First-principles data

cubic FeCrSi₂ (#225); DFT (PBEsol) (remark: doubtful); shear modulus (VRH average): 52.68 GPa; aggregate Young's modulus Y (VRH): 146.0 GPa; Voigt-Reuss-Hill Poisson ratio ν_VRH: 0.386; isotropic aggregate V_P: 6.729 km s⁻¹; polycrystalline transverse sound velocity: 2.904 km s⁻¹; Debye temperature from elastic wave velocities: 440.6 K
monoclinic NbYSe₄ (#15); MACE-MPA-0 (machine-learned potential); shear modulus (VRH average): 9.23 GPa; aggregate Young's modulus Y (VRH): 26.01 GPa; Voigt-Reuss-Hill Poisson ratio ν_VRH: 0.409; isotropic aggregate V_P: 3.317 km s⁻¹; polycrystalline transverse sound velocity: 1.300 km s⁻¹; Debye temperature from elastic wave velocities: 149.6 K
trigonal Al₄GaBP₆ (#156); PET-OMAD-S (machine-learned potential); shear modulus (VRH average): 45.53 GPa; aggregate Young's modulus Y (VRH): 116.5 GPa; stiffness matrix element C11: 149.1 GPa; stiffness matrix element C12: 57.44 GPa; stiffness matrix element C13: 48.82 GPa; stiffness matrix element C33: 185.7 GPa
orthorhombic In₂STe₂ (#44); DFT (PBEsol); shear modulus (VRH average): 12.98 GPa; aggregate Young's modulus Y (VRH): 32.45 GPa; Voigt-Reuss-Hill Poisson ratio ν_VRH: 0.251; isotropic aggregate V_P: 2.698 km s⁻¹; polycrystalline transverse sound velocity: 1.556 km s⁻¹
tetragonal Ni₃CoFe₄ (#123); PET-OMat-S (machine-learned potential); shear modulus (VRH average): 70.75 GPa; aggregate Young's modulus Y (VRH): 184.8 GPa; stiffness matrix element C11: 294.7 GPa; stiffness matrix element C12: 36.06 GPa; stiffness matrix element C13: 133.7 GPa; stiffness matrix element C33: 242.6 GPa
PdNi4 (C2/m); EAM (force field); shear modulus (VRH average): 62.18 GPa; aggregate Young's modulus Y (VRH): 165.2 GPa; Voigt-Reuss-Hill Poisson ratio ν_VRH: 0.328; isotropic aggregate V_P: 5.032 km s⁻¹; polycrystalline transverse sound velocity: 2.544 km s⁻¹; Debye temperature from elastic wave velocities: 373.0 K
Mn4Co2PbSi (P-4m2); PET-OMat-S (machine-learned potential) (remark: doubtful: it relaxed to a cell whose proportions differ from the given one's by over 8%); shear modulus (VRH average): 56.43 GPa; aggregate Young's modulus Y (VRH): 139.3 GPa; stiffness matrix element C11: 194.0 GPa; stiffness matrix element C12: 22.91 GPa; stiffness matrix element C13: 74.77 GPa; stiffness matrix element C33: 86.42 GPa
rhombohedral PtHf₂S₆ (#148); rev-vdW-DF2; shear modulus (VRH average): 18.93 GPa; aggregate Young's modulus Y (VRH): 48.23 GPa; stiffness matrix element C11: 105.6 GPa; stiffness matrix element C12: 39.70 GPa; stiffness matrix element C13: 13.22 GPa
tetragonal Al₅Ni₄Ta (#123); MACE-MPA-0 (machine-learned potential); shear modulus (VRH average): 76.99 GPa; aggregate Young's modulus Y (VRH): 201.3 GPa; stiffness matrix element C11: 235.6 GPa; stiffness matrix element C12: 138.0 GPa; stiffness matrix element C13: 147.3 GPa; stiffness matrix element C33: 232.1 GPa
cubic TiBaO₃ (#221), at a pressure of 12 GPa; PET-OMat-S (machine-learned potential); shear modulus (VRH average): 125.2 GPa; aggregate Young's modulus Y (VRH): 313.6 GPa; stiffness matrix element C11: 366.1 GPa; stiffness matrix element C12: 132.8 GPa; stiffness matrix element C44: 131.3 GPa; Voigt-Reuss-Hill Poisson ratio ν_VRH: 0.252 [experimental value: TiBaO3 (P4mm) at ambient pressure: shear modulus 37 GPa (298 K), Poisson's ratio 0.34 (296 K); TiBaO3 (cubic, Pm-3m) at ambient pressure: Young's modulus 120 GPa (ceramic, above Tc), C11 214 GPa, C12 140 GPa, C44 108 GPa (single crystal, paraelectric phase)]
monoclinic Nb₂Ti₂C₃ (#12); PET-MAD-S 1.6 (machine-learned potential); shear modulus (VRH average): 138.8 GPa; aggregate Young's modulus Y (VRH): 333.4 GPa; Voigt-Reuss-Hill Poisson ratio ν_VRH: 0.201; isotropic aggregate V_P: 7.684 km s⁻¹; polycrystalline transverse sound velocity: 4.700 km s⁻¹; Debye temperature from elastic wave velocities: 675.0 K
orthorhombic AlCsTe₂ (#40); PET-OMAD-S (machine-learned potential); shear modulus (VRH average): 2.75 GPa; aggregate Young's modulus Y (VRH): 7.21 GPa; Voigt-Reuss-Hill Poisson ratio ν_VRH: 0.309; isotropic aggregate V_P: 1.595 km s⁻¹; polycrystalline transverse sound velocity: 0.838 km s⁻¹; Debye temperature from elastic wave velocities: 79.07 K
monoclinic Se₂Br (#12); SevenNet-l3i5+D3(BJ) (machine-learned potential) (remark: doubtful: it relaxed to a cell whose proportions differ from the given one's by over 8%); shear modulus (VRH average): 7.33 GPa; aggregate Young's modulus Y (VRH): 20.28 GPa; Voigt-Reuss-Hill Poisson ratio ν_VRH: 0.384
cubic Cu₄Co₈Nb₃Hf (#221); SevenNet-l3i5 (machine-learned potential); shear modulus (VRH average): 50.53 GPa; aggregate Young's modulus Y (VRH): 140.5 GPa; stiffness matrix element C11: 237.9 GPa; stiffness matrix element C12: 201.2 GPa; stiffness matrix element C44: 96.66 GPa; Voigt-Reuss-Hill Poisson ratio ν_VRH: 0.390
tetragonal MoCs₂Br₅I (#107); SevenNet-l3i5 (machine-learned potential); shear modulus (VRH average): 3.50 GPa; aggregate Young's modulus Y (VRH): 9.09 GPa; stiffness matrix element C11: 13.47 GPa; stiffness matrix element C12: 4.25 GPa; stiffness matrix element C13: 5.69 GPa; stiffness matrix element C33: 10.11 GPa
tetragonal Ir₂Ti₂Y (#139); PET-OMat-S (machine-learned potential); shear modulus (VRH average): 36.97 GPa; aggregate Young's modulus Y (VRH): 102.2 GPa; stiffness matrix element C11: 182.3 GPa; stiffness matrix element C12: 120.1 GPa; stiffness matrix element C13: 121.7 GPa; stiffness matrix element C33: 209.0 GPa